First-principles data

Task: estimate the r2SCAN result for Sc2FeCo3 (space group P63/mmc) (remark: doubtful).
Answer: formation energy from the elements -0.30 eV atom⁻¹

Q: What does HSE06 give for neutral V(O) in Sr2TlSbO6 (space group R-3) (30-atom cell, chemical potentials of the pure elements) (remark: doubtful: it includes the strain energy of another functional's geometry)?
A: The ΔE_f is 2.61 eV.

Task: estimate the PBEsol result for neutral Cu(i) in PtS2O8 (space group C2/m) (33-atom cell, chemical potentials of the pure elements) (remark: doubtful: it includes the strain energy of another functional's geometry).
Answer: ΔE_f 0.21 eV

Q: What does SG4 give for Ti2WNi (space group Fm-3m)?
A: The density of states within about 0.4 eV of the Fermi energy is 0.719 states/eV per atom.

Task: estimate the r2SCAN result for Ba2MnS3 (space group Pnma) (remark: not the ground state).
Answer: calculated max. energy gap near E_F 1.771 eV and calculated highest occupied to lowest unoccupied eigenvalue gap 1.771 eV

Task: estimate the r2SCAN result for PtS (space group P42/mmc).
Answer: a 3.496 Å, unit-cell parameter c 6.111 Å, density 10.10 g/cm^3, ⟨d_NN⟩ 2.322 Å and mean Pt–neighbor distance (4 nearest neighbors) 2.322 Å
When PtS (P42/mmc) is measured, a = 3.47, c = 6.11 Å (cooperite, tetragonal) and the density is 10.254 g/cm³ (cooperite, X-ray).

Q: What does r2SCAN+rVV10 give for neutral Ni(As) in NiBiAsO5 (space group P-1) (cell size N_atoms = 32)?
A: The total magnetic moment per cell is 9 μ_B and the maximum atom-resolved spin moment is 1.667 μ_B.

Q: What does WC give for Zr(Sr) in SrY3Zn4 (space group P4/mmm) (substituted fraction x = 1/4) (remark: doubtful: it includes the strain energy of another functional's geometry)?
A: The ΔE_sub is -0.16 eV.

Q: What does r2SCAN give for Cl(C) in Cr23C6 (space group Fm-3m) (substituted fraction x = 1/6)?
A: The a is 10.57 Å, the average of the 8 shortest interatomic distances from the doping site is 2.211 Å and the per-atom volume change ΔV/V_0 is 2.704 %.

Task: estimate the PBEsol result for the (100) surface plane of KCuO2 (space group Cmcm) (slab thickness = 8.9 Å).
Answer: calculated VBM–CBM gap 0.34 eV

Task: estimate the r2SCAN result for the (10-10) surface plane of Pd6Sn2Si (space group P-62m) (slab thickness = 12.0 Å).
Answer: E_surf 1.30 J/m^2

Q: What does PET-OMAD-S (machine-learned potential) give for Bi(Hf) (site 1 of 2) in Hf2ZrTaS8 (space group P2/m) (substituted fraction x = 1/4) (remark: doubtful: it includes the strain energy of another functional's geometry)?
A: The ΔE_sub is 4.89 eV.